Calculated properties

NiAs-type SnCu (P63/mmc), (11-20) surface, 8.2 Å film / DFT (PBE) (remark: doubtful: it includes the strain energy of another functional's geometry) / surface energy 0.77 J/m2
hexagonal CdTe, (10-10) surface, thickness t = 11.9 Å / DFT (PBEsol) / ionization potential 5.26 eV [lab value: CdTe (F-43m): ionisation energy = 5.8 eV]